Q: What does HSEsol give for monoclinic Ti6C2NO3 in C2/m, monoclinic?
A: The DOS within ~0.4 eV of EF is 0.311 states/eV per atom.

Q: What does DFT (r2SCAN) give for a (100) film of ZrCo2P2 (about 7 Å thick (on the ordered crystal's own axes), with Mn for the outermost Co)?
A: The DOS within ~0.2 eV of EF is 0.726 states/eV per atom, the spin polarization ratio near the Fermi energy is -8.31 % and the largest local spin magnetic moment μ_spin is 3.393 μ_B.

Task: estimate the r²SCAN+SOC result for the (110) surface of tetragonal Rh4Cu in I4/m, tetragonal (12.6 Å film).
Answer: WF 4.76 eV

Q: What does hybrid DFT (HSE06) give for the (110) surface of tetragonal ScZr4N5 in I4/m, tetragonal (15.2 Å film)?
A: The calculated Eg is 0.00 eV.

Task: estimate the r²SCAN+rVV10 result for tetragonal MnPd in P4/mmm, tetragonal (remark: not the ground state).
Answer: magnetic moment 2.30 μ_B/atom

Q: What does HISS give for tetragonal Ti2Pt2Cu2InAl in P-4m2, tetragonal?
A: The DOS within ~0.4 eV of EF is 0.254 states/eV per atom.

Task: estimate the HSEsol result for tetragonal Zr3Au2In in P4/mmm, tetragonal.
Answer: calculated Eg 0.00 eV

Q: What does MGGAC give for In6AlGa3P4As6 in Pm?
A: The hole conductivity effective mass (directional harmonic mean) is 0.236 m₀.

Q: What does hybrid DFT (HSE06) give for orthorhombic ZrNb2C3 in Immm, orthorhombic (remark: doubtful: it includes the strain energy of another functional's geometry)?
A: The formation energy per atom is -0.81 eV/atom.

Task: estimate the DFT (PBEsol) result for Ba2In2Bi2P in C2/m.
Answer: formation energy per atom -0.61 eV/atom

Task: estimate the DFT (r2SCAN) result for Hf incorporated on the Ta sublattice (HfTa) in tetragonal ordered Ta0.5Nb0.5Ru3 in I4/mmm, tetragonal (1 in 4).
Answer: lattice parameter along the a axis 5.489 angstrom, lattice constant c 15.50 angstrom, mean dopant-site bond length (CN = 12) 2.783 angstrom and ΔV/V (per-atom volumes) 0.539 %

Q: What does DFT (PBEsol) give for the neutral Ga vacancy (VGa) in cubic Zr6AuGa in Pm-3, cubic (32-atom cell, from the pure elements)?
A: The defect formation enthalpy ΔHf is 4.23 eV.

Task: estimate the r²SCAN+SOC result for the (11-20) surface of trigonal Nb3MoAl2C2 in P3m1, trigonal (7.7 Å film).
Answer: WF 3.65 eV

Task: estimate the r²SCAN+rVV10 result for Co incorporated on the Ni sublattice (CoNi) in rhombohedral BaNi2Ge in R-3m, rhombohedral (1 in 16).
Answer: DOS within ~0.4 eV of EF 0.668 states/eV per atom

Task: estimate the PBEsol+D3 result for monoclinic Ge2Ga2Bi2SeS in Pm, monoclinic.
Answer: calculated Eg 0.15 eV

Q: What does hybrid DFT (HSE06) give for the (100) surface of Ag4Al3 in Immm (7.6 Å film)?
A: The DOS within ~0.2 eV of EF is 0.243 states/eV per atom.